First-principles data

## *Ir(CH$_2$CHCH$_2$) + *O → *Ir(CH$_2$CHCH) + *OH on Ir(100)
r²SCAN+rVV10//rev-vdW-DF2 results
remark: the same calculation in rev-vdW-DF2 missed its lab check
barrier height from the separately adsorbed reactants: 0.75 eV